Simulation summary

[r2SCAN] orthorhombic lanthanum chromium oxide(001) surface: surface energy = 1.60 J/m2
[r²SCAN+rVV10] InSb3Te6(102) surface (space group P21/m) (remark: may be polar): surface energy = 0.28 J/m2
[r2SCAN] Ta4CN(100) surface (space group C2/m): surface energy = 3.08 J/m2
[r²SCAN+rVV10] Mo3WSe2S6(11-20) surface (space group R3m): surface energy = 2.04 J/m2
[r²SCAN+U] MnMgNa2F6(100) surface (space group P21/c): surface energy = 0.67 J/m2
[r2SCAN] Sn2Cs6O7(101) surface (space group P21/c): surface energy = 0.24 J/m2
[r²SCAN+rVV10] Cs3AsTe3(111) surface (space group C2/c): surface energy = 0.25 J/m2
[r2SCAN] NaTa3N5 (space group Cmcm), (100) surface: surface energy = 1.20 J/m2
[PBEsol] thallium indium disulfide-II(0001) surface, differently terminated (remark: may be polar): surface energy = 0.54 J/m2
[r2SCAN] InZnON(10-10) surface (space group P3m1) (remark: may be polar): surface energy = 1.36 J/m2
[r2SCAN] Ca5Fe2N4 (space group P4/ncc), (100) surface: surface energy = 0.80 J/m2
[r²SCAN+U] AlMnCdF7(001) surface (space group P21/m): surface energy = 0.55 J/m2